Calculated properties

With B2GP-PLYP-D3(BJ)//ωB97X-D3(BJ), we obtain for the gas-phase ion-pair formation e⁻ + Hf(OEt) → Hf⁺ + OEt⁻ + e⁻ (remark: not checked against measurements; an atom's spin-orbit lowering may be too small) a thermochemical onset at 0 K of 10.19 eV. With PBEsol on r²SCAN+rVV10 geometries, we obtain for an anatase TiO2 supercell of 16 formula units with 1 Ti replaced by Sc and 1 H added interstitially (lowest-energy config. found, stress = 0, SG Pm, ideal anatase axes a ≤ b) (remark: not checked against measurements) a mean Born effective charge Z*aa of O of -3.21 e, an average Born effective charge of O along the b axis of -3.09 e, a mean cc component of the Born effective charge tensor of O of -2.77 e, a mean Born effective charge Z*aa of H of 0.67 e, an average Born effective charge of H along the b axis of 0.53 e and a mean cc component of the Born effective charge tensor of H of 0.41 e. With transition-state theory on optB88-vdW//r²SCAN+rVV10, we obtain for MoOF4 adsorbed on β-Si3N4(0001) with 6.0 × 10¹⁴ cm⁻² OH and 6.0 × 10¹⁴ cm⁻² NH (lateral cell area 1.50 nm², under 10 Pa of gas) (remark: not checked against measurements; includes a surface proton's move; the slab has a lower form) a log10 of the equilibrium fractional coverage by the intact molecule at 250 °C, ignoring reactions of -2.7. With optB88-vdW//rev-vdW-DF2, we obtain for the reaction NbCp(CO)4(g) + 2 SiH3N(CH3)2(g) → NbSi2(s) + 2 CH3NCH2(g) + 5/3 CH3CCH(g) + 4 CO(g) + 19/6 H2(g) (remark: this method missed its lab check, putting depositions too far uphill) a ΔE_rxn (electronic) of 7.34 eV, a reaction free energy ΔG(T = 200 °C, pi = 1 bar for each gas) of 1.46 eV, a reaction free energy ΔG(T = 300 °C, pi = 1 bar for each gas) of 0.38 eV and a reaction free energy ΔG(T = 400 °C, pi = 1 bar for each gas) of -0.71 eV.